First-principles data

## IrPTe (P213)
r²SCAN results
hole mass (harmonic mean over directions): 0.349 m_e